formula; symmetry; case; theory; remark; result
Ga6PdRu5; C2/m; -; HSE06 hybrid DFT; -; DOS within ~0.4 eV of E_F 0.311 states/eV per atom
Al4Ni2CoIr; I4mm; neutral Al monovacancy (V_Al) (site 1 of 2), 32 atoms/cell; r2SCAN meta-GGA; -; DOS within ~0.4 eV of E_F 0.462 states/eV per atom
MoWGeSi3; P4/mmm; neutral Si monovacancy (V_Si) (next to 4 Ge, 1 Mo, 1 Si and 4 W), 48 atoms/cell; DFT (PBEsol); -; DOS within ~0.4 eV of E_F 0.267 states/eV per atom
Mo2NbTi; Fm-3m; neutral Mo monovacancy (V_Mo), 32 atoms/cell; DFT (PBEsol); -; DOS within ~0.4 eV of E_F 1.137 states/eV per atom
Co4NiCu3; R-3m; neutral Ni vacancy, 32-atom cell; DFT (PBEsol); -; "DOS within ~0.4 eV of E_F 1.084 states/eV per atom; spin polarization near E_F -66.15 %; total spin moment m_s of the cell 26.97 Bohr magnetons; largest single-site spin moment (m_max) 1.669 Bohr magnetons"
In4La2CaSr; R-3m; -; r2SCAN+SOC; -; DOS within ~0.4 eV of E_F 0.615 states/eV per atom
NbCa5N4F2; Amm2; substitutional Bi impurity at the Nb site (Bi_Nb), 1/4 substitution; DFT (PBEsol); doubtful: the cell isn't fully relaxed; DOS within ~0.4 eV of E_F 0.169 states/eV per atom
AlZrHf2; P4/mmm; neutral Al-on-Zr antisite defect (Al_Zr), 32 atoms/cell; optPBE-vdW; -; DOS within ~0.4 eV of E_F 0.837 states/eV per atom
ThSi2-type YSi2; I41/amd; -; HSE06 hybrid DFT; -; DOS within ~0.4 eV of E_F 0.346 states/eV per atom
Sn3TaS4Se4; P2/m; substitutional As impurity at the S site (As_S) (next to 2 Sn and 1 Ta), 1/8 substitution; r2SCAN+SOC; -; DOS within ~0.4 eV of E_F 0.135 states/eV per atom
GaCaSrSi; Amm2; neutral Sr monovacancy (V_Sr), 28 atoms/cell; HISS; -; DOS within ~0.4 eV of E_F 0.298 states/eV per atom
W3TaS4Se4; Pm; substitutional Bi impurity at the W site (Bi_W) (site 3 of 3), 1/6 substitution; HSE06+D3(BJ); -; DOS within ~0.4 eV of E_F 0.299 states/eV per atom